| formula | symmetry | system | functional | result |
|---|---|---|---|---|
| tetragonal Cs₂ZrBr₅Cl | I4mm, no. 107 | - | DD-RSH-CAM | theoretical minimum direct band gap 5.615 eV |
| In2GaBN4 | I-42m | - | HSE06 hybrid DFT | atomic volume 11.5 Å³/atom |
| trigonal InCdGaF₆ | P312, no. 149 | - | r2SCAN meta-GGA | ΔEf -2.49 eV per atom |
| Ca2MgPt4Ge3 | P-4m2 | - | revTPSS | theoretical band-gap energy 0.00 eV |
| monoclinic Ir₂SnPb₇ | Cm, no. 8 | - | rSCAN | electronic density of states near the Fermi level (within about 0.2 eV) 0.393 states/eV per atom |
| tetragonal NbRh₂Fe | P4/mmm, no. 123 | - | DFT (PBEsol) | frequency of the lowest Γ-point optical mode (negative values denote imaginary frequencies) 133.6 cm⁻¹ |
| Al4B2N4AsP | Cm | on the lattice of Ga4B2N4AsP | mBEEF | theoretical band-gap energy 1.27 eV |
| monoclinic Zn₃Sn₃Se₄Te₂ | C2/m, no. 12 | - | r2SCAN meta-GGA | atomic volume 25.2 Å³/atom |